With MS2, we obtain for RuCuAl4 (space group C2/m) a density of states within about 0.2 eV of the Fermi level of 0.216 states/eV per atom.